Simulation summary

HSE06 on r2SCAN geometries gives MgZnO2 (Pmc21) with 6.25% of the Mg sites occupied by Ce (1.3×10²¹ cm⁻³) (ordered alloy phase, periodic dopants in the neutral charge state, undoped r2SCAN lattice vectors, spin-orbit effects omitted) (remark: not checked against measurements) a calculated mean energy of the majority-spin Ce f level in the gap (above the valence band edge) of 2.44 eV, a calculated bottom of the majority-spin Ce f level in the gap (above the valence band edge) of 2.43 eV, a calculated top of the majority-spin Ce f level in the gap (above the valence band edge) of 2.44 eV, a filling of the majority-spin Ce f level in the gap of 100 % and a share on Ce of the majority-spin Ce f level in the gap of 99 %.
HSE06 on r2SCAN geometries predicts that MgZnO2 (Pmc21) with 12.5% of the Mg sites occupied by Ce (2.6×10²¹ cm⁻³) (ordered alloy phase, periodic dopants in the neutral charge state, undoped r2SCAN lattice vectors, spin-orbit effects omitted) (remark: not checked against measurements) has a calculated mean energy of the majority-spin Ce f level in the gap (above the valence band edge) of 2.63 eV, a calculated bottom of the majority-spin Ce f level in the gap (above the valence band edge) of 2.63 eV, a calculated top of the majority-spin Ce f level in the gap (above the valence band edge) of 2.63 eV, a filling of the majority-spin Ce f level in the gap of 100 % and a share on Ce of the majority-spin Ce f level in the gap of 99 %.